Computed values

At the rev-vdW-DF2 level, a neutral interstitial nitrogen atom in Sc2S (P6_3mc, No. 186) (24-atom cell) shows a N(E) within ~0.4 eV of EF of 0.816 states/eV per atom.